Computed values

a single Cu adatom on the W(110) surface alloy with 25 at.% Ga in the outermost layer was studied in RPBE (remark: the same calculation in r2SCAN+rVV10 missed its lab check on metal adatoms; the added element's arrangement is assumed), where its adatom binding energy relative to the free atom (negative = bound) equals -2.948 eV.
Within HSE06, a defect pair of fluorine substituting for oxygen and carbon substituting for silicon in quartz (silica) (P3_221, trigonal) (ground-state configuration in each charge state) (remark: depends on the cell's size; its two charges lie on unlike sites or axes; not checked against measurements) is found to have a pressure coefficient of the (0/-1) transition level relative to the valence band maximum of -218 meV/GPa and a pressure coefficient of E_C − ε(0/-1) of 323 meV/GPa.
Within rev-vdW-DF2 with HSE06 band edges, bismuth substituting for tellurium in alpha-germanium telluride (R3m, rhombohedral) (using elemental reference phases for the atomic chemical potentials) (remark: not checked against measurements) is found to have a defect formation energy at mid-gap of 0.66 eV and an equilibrium charge state for a mid-gap Fermi level of -1 e.
Within transition-state theory on ωB97M-V//r²SCAN+rVV10, the reaction Hhfac → hfac* + H* (by O-H scission, opening one of the surface's Si-N bonds; Hhfac = hexafluoroacetylacetone (enol)) on amorphous Si3N4 surface with 4.3 NH2 nm⁻² and 4.3 NH nm⁻² (1.16 nm² supercell, gas pressure 10 Pa) (remark: r2SCAN+rVV10 missed its lab check on sticking probabilities; its edge-sharing tetrahedra may be unusually reactive; one patch of a glass that a learned potential made; the slab has a lower form; with estimated vibrations) is found to have a log10[k(250 °C)/s⁻¹] for the adsorbed precursor state reacting of 10.7.
Within PBE0-D3(BJ)//ωB97X-D3(BJ), the reaction FeI(CO)2(g) → FeI(CO)(g) + CO(g) (remark: not checked against measurements) is found to have a bond dissociation energy at 0 K of 0.85 eV.
Within rev-vdW-DF2//r²SCAN+rVV10, the etch step Cl(g) → Cl (on the site's own Si), with the surface's Si-Si and Si-Si (the named bond) parted (the first reaction of Cl• near the Si-Si back bond of (*Si)2SiCl2; once the site has reacted with 1 Cl2) on Si(111) with one Cl bonded to every outermost Si atom (1.15 nm^2 surface supercell) (remark: r2SCAN+rVV10 missed its lab check on barriers; an adsorbed atom starts beneath the surface; another bond may react more easily; includes the strain of a crowded layer; semilocal DFT tends to lower or remove radicals' barriers) is found to have a ΔE‡ relative to the adsorbed state of 0.17 eV.
Within DD-RSH-CAM, boron substituting for indium in ordered In0.125Al0.875N (Cm, monoclinic) (atomically ordered alloy) (remark: a further charge may be stable) is found to have a max. stable charge state q of 2 e and a lowest stable charge state of 0.00 e.
Carbon hopping between interstitial positions in ruthenium (Ru) (P6_3/mmc, hexagonal) (rate-limiting transition state for 3D diffusion, C adjacent to 4 Ru) was studied in r²SCAN, where its lower vibrational energy ħω of C perpendicular to the migration path (host atoms fixed) equals 98 meV and its higher vibrational energy ħω of C perpendicular to the migration path (host atoms fixed) equals 106 meV.
An O atom (bonded to 2 In and 1 Ga at 1.89 to 2.20 Å) in amorphous InGaZnO4 of low density (5.53 g/cm³) (defect-free, quenched sample 1) was studied in LAK on r²SCAN geometries (remark: such values missed their lab check; a learned potential made the glass), where its NQCC C_Q for ¹⁷O equals 5.01 MHz.
One NO molecule in a-SiCN:H with 39 at.% H (modeled as Si36N22C28H54) (closest guest–host pair N···H at 2.09 Å, in one cell's bottleneck centred 1.97 Å from the nearest atom of the glass without the guest) was studied in PBE0-D3(BJ) on r²SCAN+rVV10 geometries (remark: not checked against measurements; the glass is a bond-switching model; the search can miss sites where the gas takes an electron or reacts), where its energy barrier for permeation from the gas phase to the highest saddle point on the most favourable path through the glass equals 0.18 eV and its E_a for diffusion (highest transition state on the easiest route through the glass vs. the most stable site) equals 0.37 eV.
Within DD-r²SCAN, a zirconium interstitial in monoclinic zirconia (P2_1/c, monoclinic) (ground-state configuration in each charge state) (remark: the supercell may bias an open shell's anisotropy; not checked against measurements) is found to have a linear strain dependence of the formation energy under in-plane biaxial tension on (001), defect charge +3, Fermi level pinned at the valence band edge of -198 meV/% and a strain coefficient of the formation energy for uniaxial stress along [100], tension positive, charge state q = +3, E_F = VBM of -26 meV/%.
A self-supporting film (orientation (0001), thickness 0.8 nm) of molybdenum phosphide (MoP) (P-6m2, hexagonal) (5 atomic layers, Mo-terminated on both sides, ordered H adlayer of 5.5 atoms/nm² on the top surface, T = 300 K, transport along [1-100]) was studied in r²SCAN (remark: not checked against measurements; magnetic here, unlike the bulk, perhaps spuriously; functionals differ widely on its moments), where its conductance per unit width in the ballistic limit equals 6.29 G₀/nm, its area-normalized ballistic conductance equals 0.613 ×10¹⁵ S/m², its ballistic conductance per area normalized to the bulk value equals 1.03, its relative conductivity σ/σ_bulk (constant-τ approximation, same τ for both) equals 0.522, its majority-spin ballistic conductance fraction G_maj/(G_maj + G_min) equals 41 % and its ballistic conductance normalized to the clean-film value in the same crystallographic direction equals 0.863.
a (010)-cut slab of θ-Al2O3 (C2/m) with 10 cationic layers and vacuum on both sides (indices based on a 11.8 × 2.9 × 5.6 Å unit cell, bare surfaces) was studied in one-shot HSE06 on r²SCAN+rVV10 orbitals and geometries (remark: not checked against measurements; the k-mesh can miss a band edge), where its IP (average of both sides) equals 7.50 eV, its EA (average of both surfaces) equals 2.97 eV and its theoretical energy band gap (counting any surface states) equals 4.53 eV.
NH decomposition (NH* → H* + N*) over Rh(111) already covered by 7.9 NH per nm² (cell cross-section 1.01 nm^2) was studied in r²SCAN+rVV10//rev-vdW-DF2 (remark: the same calculation in rev-vdW-DF2 missed its lab check on clean surfaces' barriers; the layer rearranges into a higher form than its reference, and a lower one may exist; the slab's lower magnetic state isn't used), where its forward activation barrier from the adsorbed reactant equals 1.23 eV, its reverse E_a relative to isolated adsorbed products equals 0.99 eV and its ΔE_a,app (covered − clean), with gas-phase reference states equals 1.45 eV.
chlorine solute at the Σ11[11̄0](113) symmetrical tilt grain boundary in face-centered cubic iridium (one solute atom per 0.86 nm²) was studied in r²SCAN (remark: only its sign was checked against measurements), where its Rice-Wang change in work of separation per solute atom, solute left in its as-cleaved position (negative if embrittling) equals -5.25 eV and its change in the Griffith work of interfacial separation due to the solute (solute left at the site where cleavage finds it) equals -0.98 J m⁻².
Within r²SCAN+rVV10, a free-standing (010) film of 2 cation layers cut from polar orthorhombic (Pca21) HfO2 (polar axis c, with 2 × (O replaced by 2 F) on each face per 26 Å² cell) (remark: not checked against measurements; the film left that phase as it relaxed, and what it became depends on the search) is found to have an average bond length d_avg of surface F coordinated to 2 metal atoms of 2.10 Å, a mean Bader charge of 2-coordinate fluorine at the surface of -0.74 e, an average bond length d_avg of surface O coordinated to 3 metal atoms of 2.06 Å and a mean Bader charge of 3-coordinate oxygen at the surface of -1.28 e.
Within r²SCAN, Sb on Hf's site in HfSiO4 (I41/amd) is found to have a distance between Sb and its nearest neighbor O in the +1 charge state of 2.05 Å, a Δr(Sb) from the lattice site, q = +1 of 0.00 Å, a distance between Sb and its nearest neighbor O in the 0 charge state of 2.15 Å and a Δr(Sb) from the lattice site, q = 0 of 0.00 Å.
Within rev-vdW-DF2, the reaction C2H5* → CH3CH* + H* on Si-terminated tetragonal MoSi2(112) (remark: this method missed its lab check; the barrier may be too low, as DFT didn't follow the whole path) is found to have a forward activation barrier from the adsorbed reactant of 1.47 eV.
gaseous RuF2(CO)4⁺ (doublet, cation of: tetracarbonyldifluororuthenium) was studied in ωB97X-D3(BJ), where its maximum C-Ru-F angle equals 176 deg and its F–Ru–F angle equals 99 deg.
Within r²SCAN+rVV10, a C atom (bonded to 3 H and C; one of 3 alike) of gaseous (tert-butyl)tris(dimethylamido)tin (Sn(tBu)(NMe2)3) (in the isolated-molecule limit) is found to have a shortest C–H bond length of 1.09 Å, a largest bond length d(C–H) of 1.10 Å and a bond length d(C-C) of 1.52 Å.
Bi2Cu2O4Se2Y (I4/mmm, tetragonal) (r2SCAN-optimized geometry) was studied in HSE06 + Boltzmann transport with a constant mean free path (remark: the same calculation in r2SCAN missed its lab check; so anisotropic that a polycrystal's value can lie far from the mean; numerically unsure, as it hardly conducts in one direction), where its ordinary Hall effect (OHE) coefficient in a weak a-axis magnetic field at 295 K (negative for electrons) equals -0.898 ×10⁻¹⁰ m³/C, its low-field ordinary Hall coefficient R_H at 295 K for B ∥ c equals 9.92 ×10⁻¹⁰ m³/C and its low-field ordinary Hall constant at 295 K, averaged over field directions (positive if hole-like) equals 2.71 ×10⁻¹⁰ m³/C.
the reaction MoO2I2(g) + 2 NH3(g) → Mo(s) + N2(g) + 2 H2O(g) + 2 HI(g) was studied in ωB97M(2) with measured sublimation enthalpies (remark: the same calculation in ωB97M-V missed its lab check), where its Δ_rH(298 K) equals 1.02 eV.
Within r²SCAN, the In-Rh pair (In on Cu's site and Rh on Cu's site) in Cu (Fm-3m) (108-site supercell, 4.42 Å apart, on lattice sites 4.37 Å apart, sharing 2 host neighbours) is found to have a change in relaxation volume upon pair formation of 0.1 Å^3, a maximum host-atom displacement of 0.09 Å, an In Bader charge of 0.44 e, a minimum In-Cu distance of 2.60 Å, an In off-site displacement of 0.02 Å and a Rh Bader charge of -0.43 e.
Within scalar-relativistic r²SCAN, an isolated neutral Na–Rb atom pair (Rb → Na (at rest), vs. E_lab, classical scattering on the repulsive part of V(r), lowest state found) (remark: not checked against measurements) is found to have a S_n at 472 eV of 541 eV Å², a S_n at 1415 eV of 890 eV Å², a S_n at 4718 eV of 1460 eV Å² and a S_n at 14153 eV of 1970 eV Å².
Within r²SCAN+rVV10, Mg-Ta co-doped h-BN-like AlN (8.33% Mg, 4.17% Ta of cation sites), constrained to be planar (zero external stress, random alloy modelled by one Al42Mg4Ta2N48 SQS) is found to have a N effective coordination number of 4.6 and a mean interatomic distance from N to its bonded neighbors of 1.961 Å.
Sb on C's site in C (Fd-3m) was studied in r²SCAN, where its distance between Sb and its nearest neighbor C in the +1 charge state equals 1.87 Å, its Δr(Sb) from the lattice site, q = +1 equals 0.01 Å, its distance between Sb and its nearest neighbor C in the 0 charge state equals 1.87 Å and its Δr(Sb) from the lattice site, q = 0 equals 0.01 Å.
the 8-formula-unit anatase TiO2 cell containing 2 B_Ti and 1 oxygen vacancy (V_O) (lowest in energy of the arrangements tried, cell shape and volume relaxed, space group P1, parent anatase cell axes with a ≤ b) was studied in PBEsol (remark: not checked against measurements; the anatase cell is probably only metastable; the cell is polar, so this may be a frozen ferroelectric's response; includes local shifts around the defects), where its polarization P from ionic displacements and formal charges equals 32.1 μC/cm2.
The reaction C (second layer) + Si (top layer) → C (top layer) + Si (second layer) (direct exchange between the top two layers; the two bonded atoms swap places directly, with no adatom or vacancy to help) on H-covered Si(001)-2×1, strained by −1.5% in its plane (2.29 nm² cell) was studied in transition-state theory on RPBE//r²SCAN+rVV10 (remark: not checked against measurements; a spin crossing wasn't calculated; a structure isn't fully relaxed; its electronic state is in doubt), where its log10(k/s⁻¹) at 400 °C equals -8.4, its log10(k/s⁻¹) at 600 °C equals -3.3, its log10(k/s⁻¹) at 800 °C equals -0.1 and its log10(k/s⁻¹) at 1000 °C equals 2.0.
Within HSE06 on r²SCAN geometries, a Ga atom (with a share of the trapped electrons; neighbours O at 1.89, 1.97 and 2.01 Å; nearest metal Zn at 2.45 Å; 1.55 Å from the defect) at an O vacancy (charge 0; the missing O was bonded to 1 Ga and 3 Zn; nearest metals Zn at 1.5 Å, Ga at 1.6 Å, Zn at 2.2 Å, Zn at 2.6 Å and Zn at 2.8 Å) in amorphous In-Ga-Zn oxide (In:Ga:Zn = 1:1:4) (remark: such values missed their lab check; a learned potential made the glass; includes a lasting rearrangement of the glass) is found to have a ⁷¹Ga quadrupolar coupling constant C_Q of -34.8 MHz and a quadrupolar asymmetry of 0.49.
Within harmonic transition-state theory on RPBE//rev-vdW-DF2, the reaction Ni(tmeda)Cl2* → Ni(CH3N(CH2)CH2CH2N(CH3)CH3)Cl2* + H* on Al/Ni-terminated NiAl(110) precovered with 6.1 Cl per nm² (1.64 nm² cell, tmeda: tetramethylethylenediamine) (remark: the search may have missed a lower arrangement of the layer; the barrier may be too low, as DFT didn't follow the whole path; may be too fast, as any rise to the separated fragments isn't counted; may be bound too weakly, as this method favours another spin) is found to have a log10 of the forward rate coefficient in s⁻¹ at 200 °C of -0.2, a log10 of the forward rate coefficient in s⁻¹ at 300 °C of 2.2 and a log10 of the forward rate coefficient in s⁻¹ at 400 °C of 3.9.
Within r²SCAN+rVV10 on rescaled rev-vdW-DF2 geometries, B substituting for one Si atom in the outermost atomic layer of Si-terminated NbSi2(10-12) (optimized geometry has B off its nominal site) (remark: the same calculation in rev-vdW-DF2 missed its lab check on pure metals) is found to have a substitution energy of B for Si (B referenced to gas-phase BH3 minus 3/2 H2, Si to solid Si) of 0.17 eV and an energy of segregation from the corresponding site 4.1 Å deep to this site (negative if favorable) of -0.57 eV.
an isolated neutral Al–Sb atom pair (lowest-energy electronic solution found, vs. two non-interacting atoms) was studied in scalar-relativistic Hartree-Fock (remark: not checked against measurements; the basis may hold a barely bound electron too tightly), where its pair interaction energy at an interatomic distance of 0.4 Å equals 2360.3 eV.